First-principles data

At the HSE06-D3(BJ)//r²SCAN+rVV10 with a ωB97M-V cluster correction level, the etch step (*O)SiF3 + H(g) → *O• + SiHF3(g) (H• breaking the last Si-O back bond, from the Si side; once the site has reacted with 1 HF) on low-quartz SiO2 (0001) surface capped with F at 9.7 atoms per nm² (cell area 1.44 nm²) (remark: r2SCAN+rVV10 missed its lab check on barriers; a lower path may exist; semilocal DFT tends to lower or remove radicals' barriers) shows an overall E_a (max. rise from any state to a later one, incl. desorption) of 2.60 eV.
According to HSE06-D3(BJ)//r²SCAN+rVV10, the ligand transfer F* + Al(CH3)3 → CH3* + AlF(CH3)2, which hands CH3 to a top Al atom (originally bonded to 3 O and 3 F; already with 1 CH3 in place of as many F) on fluorinated (0001)-oriented alpha-phase Al2O3, fluorine areal density 15.3×10¹⁴ cm⁻² (1.37 nm² supercell) (remark: r2SCAN+rVV10 missed its lab check on barriers; a surface atom is also pulled from its site; other bonds change too; the product has a lower form) has an overall activation barrier including product desorption (maximum energy increase from any state to a subsequent one) of 3.26 eV.
According to r²SCAN+rVV10, the etch step *NH2 + *NH → *N + NH3(g) (NH3 forming from NH2 and a neighbouring NH; once the site has reacted with 3 HF) on TiN(100) at zero adsorbate coverage (1.16 nm² supercell) (remark: not checked against measurements; a better way to the gas may need less; a higher saddle may lie on the way; the initial surface may have a lower form; the reference surface relaxed to a lower form; the saddle covers only a later part of the step) has an overall activation barrier including product desorption (maximum energy increase from any state to a subsequent one) of 1.62 eV.
According to RPBE//r²SCAN+rVV10, the reaction O-H* + O-Si(SiCl3)Cl2* → (O)2Si(SiCl3)Cl* + HCl (later ligand exchange; following O-H* + Si2Cl6 → O-Si(SiCl3)Cl2* + HCl; the grafted Si is bonded to two O and one OH of the surface; SiCl3 = trichlorosilyl) on hydroxylated monoclinic HfO2(001), with 7.6 bridging OH per nm² (1.06 nm² cell) (remark: r2SCAN+rVV10 missed its lab check on barriers; the path ends above the lowest product, and the step's own rise may be far lower; the saddle covers only part of the step; the saddle may be that of another motion) has an overall E_a (max. rise from any state to a later state, incl. desorption) of 1.37 eV.